{"compound": "Gd3AsS5Cl2", "space_group": "Cc", "method": "r2SCAN meta-GGA", "depth of the other spin channel's band edge below the valence band maximum [eV]": 0.04, "absolute difference between majority- and minority-spin CBM energies [eV]": 0.04}
{"compound": "Fr2NiCl4", "space_group": "I4/mmm", "method": "HSE06 hybrid DFT", "computed E_g (direct) [eV]": 4.17, "computed SOC-corrected band gap [eV]": 4.02}
{"compound": "BaMn2Se3", "space_group": "Cmcm", "method": "r2SCAN+rVV10", "G [GPa]": 25.0, "E-modulus [GPa]": 63.9, "Poisson ratio": 0.28, "mass density [g/cm³]": 5.42, "B [GPa]": 47.6, "universal elastic anisotropy index": 0.28}
{"compound": "GeSi", "space_group": "Pmma", "method": "r2SCAN meta-GGA", "occupation n_4s per Ge atom": 1.3, "barycentre of the filled part of the Ge 4s band referenced to the valence band edge E_v [eV]": -9.37, "occupation n_4p per Ge atom": 2.8, "barycentre of the filled part of the Ge 4p band referenced to the valence band edge E_v [eV]": -3.71, "occupation n_3p per Si atom": 2.7, "barycentre of the filled part of the Si 3p band referenced to the valence band edge E_v [eV]": -3.91}
{"compound": "Ag4ScF7", "space_group": "C2/m", "method": "r2SCAN meta-GGA", "mean Ag Bader volume [Å³]": 19.2, "mean Sc Bader volume [Å³]": 7.9, "mean F Bader volume [Å³]": 13.4}
{"compound": "C11H13N2O2PS", "space_group": "P-1", "method": "r2SCAN+rVV10", "electron density-of-states effective mass [m0]": 11, "effective density of states for electrons at T = 300 K [cm⁻³]": 9.3e+20, "spacing of the two lowest CBs [eV]": 0.01, "hole eff. mass [m0]": 6.1, "hole density-of-states effective mass [m0]": 6.7, "valence band effective density of states N_v at 300 K [cm⁻³]": 4.3e+20}
{"compound": "thallous hexafluorophosphate", "space_group": "R-3", "method": "r2SCAN shifted to the HSE06 gap", "static index of refraction (electronic only)": 1.54, "high-frequency dielectric constant ε_∞": 2.37, "n at 589 nm": 1.55, "long-wavelength birefringence": 0.013, "589 nm birefringence": 0.014, "constringence": 57}
{"compound": "WMo3", "space_group": "Cmmm", "method": "r2SCAN meta-GGA", "remark": "metallic, and in good metals electrons carry most of the heat", "electronic contribution to the thermal conductivity at 300 K (Wiedemann–Franz law) [W/(m K)]": 130, "bulk-to-shear modulus ratio": 2.09, "P-wave velocity V_P [km/s]": 6.11, "transverse speed of sound [km/s]": 3.30, "Debye sound velocity v_D [km/s]": 3.69, "T_D [K]": 438, "minimal lattice thermal conductivity (k_min) [W/(m K)]": 1.1}
{"compound": "Sr3ZnBi", "space_group": "C2/m", "method": "r2SCAN+rVV10", "ρλ figure of merit along the worst transport axis [×10⁻¹⁶ Ω m²]": 625}
{"compound": "RaSn3Br8", "space_group": "R-3m", "method": "r2SCAN+rVV10", "energy above the ground-state hull [meV/atom]": 90, "atomisation energy per atom [eV per atom]": 3.16, "mass density [g/cm³]": 4.75, "heat of formation with spin-orbit effects included [eV per atom]": -1.151}
{"compound": "W2Si", "space_group": "Fddd", "method": "r2SCAN meta-GGA", "remark": "metallic, and in good metals electrons carry most of the heat", "bulk-to-shear modulus ratio": 1.85, "P-wave velocity V_P [km/s]": 5.82, "transverse speed of sound [km/s]": 3.26, "Debye sound velocity v_D [km/s]": 3.63, "T_D [K]": 444, "minimal lattice thermal conductivity (k_min) [W/(m K)]": 1.2}
{"compound": "HfCoRhSn", "space_group": "F-43m", "method": "r2SCAN meta-GGA", "unscreened plasma energy of the conduction electrons [eV]": 2.21, "lowest plasmon excitation energy [eV]": 15.31, "threshold photon energy ħω_ib for interband absorption [eV]": 0.70, "absorptance averaged over the solar spectrum in the opaque limit [%]": 53, "daylight transmission at 10 nm thickness [%]": 16, "mean imaginary dielectric constant ε₂ due to interband transitions at wavelengths of 800 to 2500 nm": 8.4}
{"compound": "CaAg3Al2", "space_group": "Cmmm", "method": "r2SCAN meta-GGA", "small-sphere absorption in water over the 400–700 nm range [μm²/μm³]": 23, "small-sphere absorption in water over the 700–1350 nm range [μm²/μm³]": 4.9}
{"compound": "IrPt3B2", "space_group": "C2/m", "method": "r2SCAN meta-GGA", "unscreened plasma energy of the conduction electrons [eV]": 5.39, "smallest eigenvalue of the unscreened plasma frequency tensor [eV]": 4.83, "lowest plasmon excitation energy [eV]": 20.40, "plasmonic quality factor −ε_1/ε_2 at 633 nm": 0.17, "absorptance averaged over the solar spectrum in the opaque limit [%]": 36, "daylight transmission at 10 nm thickness [%]": 28}
{"compound": "NaAgMoO4", "space_group": "Pnma", "method": "r2SCAN meta-GGA", "electron effective mass along the b axis [m0]": 0.69, "m_e*[100] [m0]": 0.84, "m_e*[001] [m0]": 1.3}
{"compound": "GdY3Ag4", "space_group": "P4/mmm", "method": "r2SCAN meta-GGA", "ρλ figure of merit along the worst transport axis [×10⁻¹⁶ Ω m²]": 17.3}